Simulation summary

monoclinic strontium acetylide (space group #12) | DD-PBE0 | computed minimum vertical band gap: 4.980 eV
orthorhombic oxalonitrile (space group #61), +2% biaxial strain in the (001) plane, other dimensions held | GW (G0W0@r2SCAN) | computed minimum vertical band gap: 9.224 eV
rhombohedral CaPS3 (space group #148), +4.5% uniaxial strain along [1-100] | PBEsol+D3(BJ) | computed minimum vertical band gap: 2.675 eV
cubic caesium hydride (space group #225), on the lattice of RbH | GW (G0W0@PBE) | computed minimum vertical band gap: 3.832 eV
monoclinic C7H3F2N (space group #11), at 1 GPa | GW (G0W0@PBE) | computed minimum vertical band gap: 5.800 eV
monoclinic AlBiO3 (space group #12), +2% biaxial strain in the (001) plane | r2SCAN+D3(BJ) | computed minimum vertical band gap: 3.431 eV
CsRbK2Pt2Te4 (space group C2), -1% biaxial strain in the (010) plane | optB88-vdW | computed minimum vertical band gap: 1.241 eV
monoclinic Ge6SSe2Te3 (space group #12), at 1.5 GPa | DFT-LDA | computed minimum vertical band gap: 0.153 eV